Calculated properties

With PBEsol on HSE06 geometries, we obtain for a Zn atom occupying a Ti lattice site in rutile TiO₂ (charge -1, spin 1/2, about Cs symmetry, nucleus: Ti with 6 O at 1.92 to 2.03 Å, 4.52 Å from the atom with the most spin, mean of 2 alike) (remark: this charge is never the stable one) an isotropic part of the ⁴⁷Ti hyperfine tensor of -0.02 MHz, an axial component of the ⁴⁷Ti hyperfine tensor, (A∥ − a_iso)/2 of -0.15 MHz, a nuclear quadrupole coupling constant C_Q of ⁴⁷Ti of -16.5 MHz and a ∫(ρ↑ − ρ↓) dV over the atom's Voronoi cell of -0.001 electrons.